Computed values

hybrid DFT (HSE06) gives Cr_V (next to 12 Co) in V3Co7 intermetallic (No. 12) (sublattice concentration 1/9) a N(E) within ~0.4 eV of EF of 0.457 states/eV per atom.

PET-OMAD-S (machine-learned potential) predicts that PdAu6Al intermetallic (No. 69) has a volume per atom of 16.3 Å³/atom.